Q: What does PBE give for Ba2BiTaO6 in P4/mmm?
A: The volume per atom is 16.3 A^3/atom.